{"formula": "trigonal ordered PbGe₂.₅Si₂.₅", "sg": "No. 156", "xc": "r2SCAN meta-GGA", "remark": "doubtful: it includes the strain energy of another functional's geometry", "ΔEf [eV per atom]": 0.2}
{"formula": "ZrI4", "sg": "P-43m", "case": "+2% biaxial strain in the (001) plane, other dimensions held", "xc": "rev-vdW-DF2", "average nearest-neighbor distance ⟨dNN⟩ [Å]": 2.694, "shortest bond length from Zr to its first coordination sphere [Å]": 2.694, "longest Zr bond length in the first coordination shell [Å]": 2.694}
{"formula": "hexagonal MnTe", "sg": "No. 194", "case": "[112̄0] axis strained uniaxially by +1%", "xc": "DFT (PBEsol)", "remark": "not the ground state", "density [g/cc]": 7.239, "average transverse strain [%]": -0.283, "observed": "unstrained MnTe (hexagonal, P63/mmc): density = 6 g/cm³ (298 K)"}
{"formula": "TiSn2Se6", "case": "sheet, -1.5% uniaxial strain along a shortest lattice vector", "xc": "DFT (PBE)", "WF [eV]": 5.7}
{"formula": "Cd4S3Se", "sg": "Cm", "case": "at 6 GPa", "xc": "DFT (PBE)", "cell length a [Å]": 15.19, "b [Å]": 4.114, "c-axis lattice parameter [Å]": 7.115, "density [g/cc]": 5.279, "average nearest-neighbor distance ⟨dNN⟩ [Å]": 2.503, "shortest bond length from Se to its first coordination sphere [Å]": 2.577}
{"formula": "cubic Ba₂TiSnO₆", "sg": "No. 225", "xc": "DFT (PBEsol)", "static relative permittivity": 31}
{"formula": "Pb3F5I", "sg": "Cmc21", "case": "at 4.5 GPa", "xc": "SevenNet-l3i5 (machine-learned potential)", "volume per atom [Å3/atom]": 19}
{"formula": "MgGeN2", "sg": "P3m1", "case": "at 12 GPa", "xc": "DFT (PBEsol)", "lowest ω_opt(Γ) (< 0 if imaginary) [cm^-1]": 145.6}